formula	case	functional	remark	EB(Al 2p3/2) − EB(substrate Al 2p3/2) [eV]	Al 2p3/2 XPS shift due to initial-state effects, measured from the substrate's own peak [eV]	final-state component of the Al 2p3/2 CLS (referenced to the substrate line) [eV]
clean α-Al2O3(0001) surface	surface Al atom (bonded to 3 O, and to Cl of the adsorbate; 0.4 Å above the adsorbate-free surface's top heavy atom; one of 3 alike) beside the adsorbed product of the step MoCl5 → MoCl4* + Cl*, adsorption density 0.73 nm⁻²	r2SCAN ΔSCF on r2SCAN+rVV10 geometries	its lab check passed, but had no case like this; the product may have lower forms	0.30	0.13	0.17